Calculated properties

compound, space group, functional, remark, result
AsMnOY, #129, r²SCAN, -, largest atomic magnetic moment 3.79 μ_B; Js 0.00 T; min(E_non-FM) − EFM -508 meV per magnetic atom
V3O7 (trivanadium heptaoxide), #11, r2SCAN+U, the magnetic order is undecided, largest atomic magnetic moment 0.41 μ_B; Js 0.08 T; abs((N_↑ − N_↓)/(N_↑ + N_↓)) at EF 100 %; min(E_non-FM) − EFM 0.2 meV per magnetic atom
Co2NaO6Ru, #148, r2SCAN+rVV10, -, largest atomic magnetic moment 1.52 μ_B; Js 0.00 T; min(E_non-FM) − EFM -1 meV per magnetic atom
Cr2F6K, #8, PBE+U, -, largest atomic magnetic moment 3.11 μ_B; Js 0.61 T; min(E_non-FM) − EFM 6 meV per magnetic atom
AsFeTi, #129, r²SCAN, -, largest atomic magnetic moment 2.63 μ_B; Js 0.00 T; abs((N_↑ − N_↓)/(N_↑ + N_↓)) at EF 0.0 %; min(E_non-FM) − EFM -34 meV per magnetic atom
BO4V2, #44, GGA-PBE, -, largest atomic magnetic moment 0.83 μ_B; Js 0.00 T; abs((N_↑ − N_↓)/(N_↑ + N_↓)) at EF 0.0 %; min(E_non-FM) − EFM -12 meV per magnetic atom
NaCuMn2O6, Cmcm, r2SCAN+rVV10, the magnetic order is undecided, largest atomic magnetic moment 2.52 μ_B; Js 0.00 T; min(E_non-FM) − EFM -80 meV per magnetic atom
AgF6U, #132, r2SCAN+U, the magnetic order is undecided, largest atomic magnetic moment 0.89 μ_B; Js 0.00 T; min(E_non-FM) − EFM 0.0 meV per magnetic atom
B2CMn2Mo, #65, GGA-PBE, -, largest atomic magnetic moment 1.25 μ_B; Js 0.00 T; abs((N_↑ − N_↓)/(N_↑ + N_↓)) at EF 0.0 %; min(E_non-FM) − EFM -17 meV per magnetic atom
La2MnFeO6, P-1, r2SCAN+U, -, largest atomic magnetic moment 3.93 μ_B; Js 0.38 T; min(E_non-FM) − EFM -84 meV per magnetic atom
Cr3Cs2SbTe2, #38, r²SCAN, -, largest atomic magnetic moment 3.59 μ_B; Js 0.00 T; min(E_non-FM) − EFM -230 meV per magnetic atom
F15Re2V3, #5, r2SCAN+U, -, largest atomic magnetic moment 2.17 μ_B; Js 0.08 T; min(E_non-FM) − EFM -76 meV per magnetic atom